Y2Pd4GaGe3 (C222), Bi substituting for Ge (4-fold site), 1 in 9 by r²SCAN => substitution energy 1.1 eV
ordered AgSnSi1.5Ge0.5Te4 (C2/m, monoclinic) by SevenNet-l3i5 (machine-learned potential) => K_0 43 GPa
InSn3, (0001)-oriented film, ~11 Å thick by LDA => E_vac − E_F 4.2 eV
ZrSiO4 (I41/amd, tetragonal), W atom occupying a Si lattice site (W_Si), 1/6 substitution by mBEEF => total spin magnetic moment of the cell 2 μB, maximum atom-resolved spin moment 1.332 μB
NaIBr3 (P-1) by r²SCAN => directionally averaged hole effective mass (harmonic mean) 1.501 mₑ
tetragonal BaO2 (I4/mmm, tetragonal), Zr atom occupying a Ba lattice site (Zr_Ba), 1/16 substitution by vdW-DF3-opt2 (remark: doubtful: the cells may differ in a second way, such as a distortion that only some of them made, so their differences needn't come from the stated change) => substitution energy -1.7 eV
La6In2N (111) surface (Fm-3m, cubic), 17.5 Å thick layer by r²SCAN => surface formation energy 0.8 J/m2
BaMgAu2Cd (C2, monoclinic) by GGA-PBEsol => computed bandgap 0.0 eV
titanite-type CaGe2O5 (C2/c, monoclinic) by HSEsol => computed largest gap near E_F 4.787 eV, computed energy separation between the highest filled and lowest empty states 4.787 eV
Pd2P (Fm-3m), (111) surface, 9.8 Å film by r²SCAN => E_vac − E_F 4.3 eV
hexagonal GaTe (P63/mmc) by rVV10 => density of states N(E) averaged over approximately E_F ± 0.4 eV 0.044 states/eV per atom
ordered Sn0.1875Si0.8125 (Pm, monoclinic) by LDA => computed energy separation between the highest filled and lowest empty states 0.000 eV
Y8AuGe5 (I-4), Ga substituting for Ge (site 1 of 2), 1 in 10 by GGA-PBEsol => density of states N(E) averaged over approximately E_F ± 0.4 eV 0.653 states/eV per atom
NbPd2 (010) surface (Immm, orthorhombic), 9.8 Å thick layer by r²SCAN => mean nearest-neighbor separation 2.744 Å, distance between the top and bottom atomic planes of the slab 7.904 Å, min. internuclear distance 2.709 Å
CsRb3OBr2 (Immm, orthorhombic) by HSE => density 3.392 g/cm³, mean nearest-neighbor separation 2.958 Å, length of lattice vector a 5.533 Å, length of lattice vector b 5.730 Å, lattice parameter c 17.45 Å, average nearest-neighbor distance for rubidium atoms 2.715 Å
SnPt3S8, neutral S monovacancy (V_S) (site 2 of 4) in a sheet, 36-atom supercell by HSE (remark: doubtful) => ionization potential 6.3 eV
Sr2Ag6Sn (P-3m1, trigonal) by GGA-PBEsol => lowest optical-branch frequency at the BZ center (negative for an imaginary mode) 59.00 cm-1
MgPbBr4 (P2/m, monoclinic), nanosheet, 2-layer slab by HISS => computed smallest direct gap 4.852 eV, directionally averaged hole effective mass (harmonic mean) 0.722 mₑ
Ta3Au2 (001) surface (I4/mmm, tetragonal), 22.8 Å thick layer by WC => computed bandgap 0.0 eV
PtS2 (R-3m, rhombohedral) by HSE06+D3 => computed bandgap 1.6 eV [experiment: PtS2 (P-3m1): band gap = 0.95 eV (layer-type structure)]
Zn3Se2Te (P3m1, trigonal), neutral interstitial Cu (Cu_i), 24-atom supercell by PBEsol+D3(BJ) (remark: doubtful) => total spin magnetic moment of the cell 0.001 μB, maximum atom-resolved spin moment 0.000 μB
Ni3Cu2Ga (10-10) surface (P-3m1, trigonal), 10.3 Å thick layer by r²SCAN => density of states N(E) averaged over approximately E_F ± 0.2 eV 0.490 states/eV per atom
La9Al3O2 (P-3m1, trigonal), F atom occupying an O lattice site (F_O), 1/4 substitution by r²SCAN => length of lattice vector a 7.143 Å, lattice parameter c 8.780 Å, mean dopant–neighbour distance over the 6 closest atoms 2.594 Å, lattice volume change on a per-atom basis 0.305 %
TaCoCuAl (P4mm), (110) surface, 9.9 Å film by LDA => density of states N(E) averaged over approximately E_F ± 0.2 eV 0.678 states/eV per atom